| Compound | System | Functional | Remark | Mg-Ga distance in the product between the atoms that were meant to bond [Å] | Bond distance of the new C-N bond in the product state [angstrom] |
|---|---|---|---|---|---|
| clean GaN (11-20) | reaction Mg(C5H5)2(g) → MgC5H5* + C5H5* (dissociative adsorption; MgC5H5 goes to the Ga atom and C5H5 to the N atom) at two bonded surface atoms (bare Ga and bare N), periodic surface cell, 1.14 nm² | r2SCAN+rVV10 | one fragment hasn't reached its own site | 3.13 | 1.52 |